Computed values

fluorite calcium difluoride, Fᵢ–Hᵢ pair, charge state 0, C_3v symmetry by PBEsol at r2SCAN's lattice => d(H···F) from the defect H to the closest acceptor it faces 1.295 Å, F–H bond length at the defect 1.022 Å